Computed values

Hf0.5Zr0.5O2 (Pbca) (210) surface, long axis a, with water at a chemical potential of -1.0 eV from a free molecule's energy at 0 K, lowest termination found
functional: r2SCAN+rVV10
remark: not checked against measurements
water coverage: 8.2 H2O per nm²